the reaction Mo(CH2CHCH2)Cp(CO)2* → Mo(cyclo[CCHCHCHCH])(CH2CHCH2)(CO)2* + H* on Mo(110) precovered with 9.1 CO per nm², 1.75 nm² cell / harmonic transition-state theory on rev-vdW-DF2 (remark: this method missed its lab check on clean surfaces' barriers; the barrier may be far too high, as the path may not begin at the reactant's lowest pose; any barrier to entering the layer is left out; may be too fast, as any rise to the separated fragments isn't counted) / log10 of the reaction probability per collision from the gas (300 °C, if the layer doesn't block it) -0.6
reaction SiH4* → SiH3* + H* on Si-terminated CoSi2(111) precovered with 2.7 Me-amd per nm², 1.49 nm² cell, Me-amd: N,N'-dimethylacetamidinate / harmonic transition-state theory on rev-vdW-DF2 (remark: this method missed its lab check on clean surfaces' barriers; the layer has a lower arrangement that the search missed; counts from the reactant's rearranged layer) / log10 of the reaction probability per collision from the gas (300 °C, if the layer doesn't block it) -5.8
bond scission in (CH₃)₂NNH₂* to give N(CH₃)₂* and NH₂* on Rh(111) with a pre-existing CO adlayer of density 9.9 nm⁻², 1.01 nm² surface supercell / harmonic transition-state theory on r2SCAN+rVV10//rev-vdW-DF2 (remark: the same calculation in rev-vdW-DF2 missed its lab check on clean surfaces' barriers; the surface itself rearranges; the energy of spin polarization is rev-vdW-DF2's; the layer rearranges into a higher form than its reference, and a lower one may exist; any barrier to entering the layer is left out; the saddle is mainly another motion than the bond's breaking; the slab's lower magnetic state isn't used; may be too fast, as any rise to the separated fragments isn't counted) / log10 of the reaction probability per collision from the gas (300 °C, if the layer doesn't block it) -2.7
elementary step chd* → cyclo[CH₂CHCHCHCHCH]* + H* on Ir(111) with coadsorbed CH₂CHCH₂ at 2.9 per nm², 1.03 nm² cell, chd: 1,3-cyclohexadiene / harmonic transition-state theory on rev-vdW-DF2 (remark: this method missed its lab check on clean surfaces' barriers; the layer rearranges into a higher form than its reference, and a lower one may exist; any barrier to entering the layer is left out; may be too fast, as any rise to the separated fragments isn't counted) / log10 of the reaction probability per collision from the gas (300 °C, if the layer doesn't block it) 0.0